1. CdI2-type silicon(IV) sulfide, tellurium-on-sulfur substitution, 1 in every 48 substituted: rVV10 calculated largest energy gap near the Fermi level 0.933 eV, calculated gap between the highest occupied and lowest unoccupied levels 0.933 eV
2. ordered Hf0.5Ti1.5P(100) slab in I4mm, no. 107, 5.4 Å slab: DFT-r2SCAN average nearest-neighbor distance ⟨dNN⟩ 2.579 Å, distance between the top and bottom atomic planes of the slab 4.034 Å, minimum distance between any two atoms 2.483 Å
3. OsPuB4 in Cmmm, no. 65: DFT-PBEsol (remark: not the ground state) DOS near EF (about ±0.4 eV) 0.850 states/eV per atom, spin polarization around the Fermi energy 71.57 %, largest on-site spin moment 4.129 μ_B
4. MnYGe(100) slab in P4/nmm, no. 129, 11.8 Å slab: MACE-MPA-0 (machine-learned potential) surface formation energy 1.24 J/m^2
5. Ag4CuNi6Ir in Imm2, no. 44: DFT-PBEsol average volume per atom 12.9 Å³ per atom
6. Co3Ni in I4/mmm: DFT-PBEsol average volume per atom 10.4 Å³ per atom
7. SnO in Pca21: r²SCAN+SOC effective mass of electrons 0.49 m_0
8. Gd4Sb3 in I-43d, Zr substituting for Gd, 1 in 16: DFT-r2SCAN (remark: doubtful: it includes the strain energy of another functional's geometry) substitutional energy 1.38 eV
9. Ir3Hf2Mg(110) slab in P4/mmm, no. 123, 4.4 Å slab: DFT-PBEsol surface formation energy 1.89 J/m^2
10. Sc6AsP2Sb3 in C2/m: rev-vdW-DF2 average volume per atom 22.1 Å³ per atom
11. Pt10PbGeP2 in I4/mmm: DFT-r2SCAN (remark: doubtful: the cell and its end members may not have kept one structure) ΔH_mix relative to Pt5PbP (P4/mmm) and Pt5GeP (P4/mmm) 12.40 meV/atom
12. Cu3LaP2(100) slab in C2/m, no. 12, 6.6 Å slab: DFT-PBEsol DOS near EF (about ±0.2 eV) 0.414 states/eV per atom
13. SnSrK2Br6 in R3, no. 146, neutral bromine vacancy defect (site 2 of 2), 30-atom simulation cell: DFT-PBEsol net spin magnetic moment per cell 1 μ_B, largest on-site spin moment 0.309 μ_B
14. NiIr4(0001) slab in R-3m, no. 166, 10.7 Å slab: DFT-r2SCAN average nearest-neighbor distance ⟨dNN⟩ 2.610 Å, distance between the top and bottom atomic planes of the slab 8.433 Å, minimum distance between any two atoms 2.561 Å
15. Ta2S3 in P21/m, no. 11: PET-OMAD-S (machine-learned potential) ΔEf -1.13 eV per atom
16. Al3Pt2Ru2Ti(110) slab in P4mm, no. 99, 10.9 Å slab: DFT-PBEsol DOS near EF (about ±0.2 eV) 0.456 states/eV per atom
17. GaNiLa in P63/mmc, no. 194: DFT-r2SCAN unit cell dimension a 4.267 Å, cell length c 8.108 Å, ρ 6.944 g cm⁻³, average nearest-neighbor distance ⟨dNN⟩ 2.706 Å, minimum distance between any two atoms 2.464 Å
18. Ga3NiIr2Ti3 in P-62m, no. 189: DFT-HSE06 DOS near EF (about ±0.2 eV) 0.100 states/eV per atom
19. InCu3Ag2(010) slab in Cm, no. 8, 6.1 Å slab: optB88-vdW (remark: doubtful: it includes the strain energy of another functional's geometry) surface formation energy 1.21 J/m^2
20. epsilon-indium(II) selenide, ruthenium-on-selenium substitution (site 1 of 2), 1 in every 16 substituted: rVV10 (remark: doubtful: the run may have ended in a false, metastable or unconverged electronic or spin state) substitutional energy 3.89 eV
21. Rh9La3P2 in P-3m1, no. 164, neutral phosphorus vacancy defect, 28-atom host supercell, chemical potentials taken from the elemental phases: DFT-PBEsol defect formation enthalpy ΔHf 3.77 eV
22. Ag2Au6Ge(010) slab in Cmmm, no. 65, 14.1 Å slab: DFT-HSE06 work function 4.86 eV
23. Ni5V in C2/m, no. 12: DFT-r2SCAN DOS near EF (about ±0.4 eV) 1.067 states/eV per atom
24. NiCoRu2(11-20) slab in P-6m2, no. 187, 3.9 Å slab: DFT-PBEsol work function 4.52 eV
25. V2W2S5Te3 in P3m1, no. 156, neutral copper in an interstitial position, 36-atom simulation cell: DFT (LDA) DOS near EF (about ±0.4 eV) 0.481 states/eV per atom, spin polarization around the Fermi energy -8.92 %, net spin magnetic moment per cell 2.551 μ_B, largest on-site spin moment 0.407 μ_B
26. Ni4ZnO8 in R-3m, Ir substituting for Ni (site 1 of 2), 1 in 8: DFT-PBEsol (remark: not the ground state; doubtful: the cells may differ in a second way, such as a distortion that only some of them made, so their differences needn't come from the stated change) substitutional energy 0.75 eV
27. SnInCu6 in P-6m2, no. 187: DFT (LDA) DOS near EF (about ±0.4 eV) 0.291 states/eV per atom
28. InMg6Ba2 in C2/m, no. 12, lanthanum-on-barium substitution, 1 in every 8 substituted: r²SCAN+SOC (remark: doubtful: it includes the strain energy of another functional's geometry) substitutional energy 0.00 eV
29. ScSbO4 in P21/c, no. 14: DFT-r2SCAN ΔEf -2.62 eV per atom
30. VMoO5 in P4/n, Mn substituting for Mo, 1 in 4: DFT-PBEsol DOS near EF (about ±0.4 eV) 0.151 states/eV per atom, spin polarization around the Fermi energy -16.75 %, net spin magnetic moment per cell 3.001 μ_B, largest on-site spin moment 2.390 μ_B
31. Co2Pt4AuCu in P4mm, Fe substituting for Co (site 2 of 2), 12.5% Fe: DFT-PBEsol unit cell dimension a 2.723 Å, cell length c 14.93 Å, ⟨d⟩ from the doped site to its 12 NNs 2.651 Å, volumetric strain based on volume per atom 0.223 %
32. beta-tricalcium dinitride(10-10) slab, 3.5 Å slab: DFT-r2SCAN surface formation energy 0.75 J/m^2